| crystal | symmetry | system | functional | remark | formation energy [eV] |
|---|---|---|---|---|---|
| Mg2CdZn2O5 | C2, #5 | point defect Va_O× (next to 2 Mg and 2 Zn), 30-atom cell, from the pure elements | BLYP | doubtful: it includes the strain energy of another functional's geometry | 4.8 |